When CoYGe2 (space group Immm) is calculated with r2SCAN meta-GGA, the Re εr at 633 nm wavelength is 8.0 and the imaginary part of the dielectric function at 633 nm is 16.

When Ni4Mg2La3 (space group C2/m) is calculated with r2SCAN meta-GGA, the Re εr at 633 nm wavelength is -3.7 and the imaginary part of the dielectric function at 633 nm is 19.

We ran r2SCAN meta-GGA on Pd14ZnAl (space group P4/mmm) and found that its Re εr at 633 nm wavelength is -14 and its imaginary part of the dielectric function at 633 nm is 20.

We ran r2SCAN meta-GGA on LaCuGa (space group C2/m) and found that its Re εr at 633 nm wavelength is 2.1 and its imaginary part of the dielectric function at 633 nm is 20.

We ran r2SCAN meta-GGA on Ti2BiS (space group R3m) and found that its Re εr at 633 nm wavelength is -3.6 and its imaginary part of the dielectric function at 633 nm is 22.

When NiZr2Sc (space group Cmcm) is calculated with r2SCAN meta-GGA, the Re εr at 633 nm wavelength is -3.2 and the imaginary part of the dielectric function at 633 nm is 25.

We ran r2SCAN meta-GGA on Sn2GaIn4 (space group R-3m) and found that its Re εr at 633 nm wavelength is -26 and its imaginary part of the dielectric function at 633 nm is 21.

When Zn2Au2Ag3 (space group Immm) is calculated with r2SCAN meta-GGA, the Re εr at 633 nm wavelength is -16 and the imaginary part of the dielectric function at 633 nm is 9.4.

When AlRhCoTi (space group F-43m) is calculated with r2SCAN meta-GGA, the Re εr at 633 nm wavelength is 16 and the imaginary part of the dielectric function at 633 nm is 16.

We ran r2SCAN meta-GGA on Au6PtPdBa2 (space group C2/m) and found that its Re εr at 633 nm wavelength is 3.3 and its imaginary part of the dielectric function at 633 nm is 18.

When AlAgMg (space group Amm2) is calculated with r2SCAN meta-GGA, the Re εr at 633 nm wavelength is -24 and the imaginary part of the dielectric function at 633 nm is 26.

We ran r2SCAN meta-GGA on CuRh5Mg2Si2 (space group P4/mbm) and found that its Re εr at 633 nm wavelength is -2.5 and its imaginary part of the dielectric function at 633 nm is 15.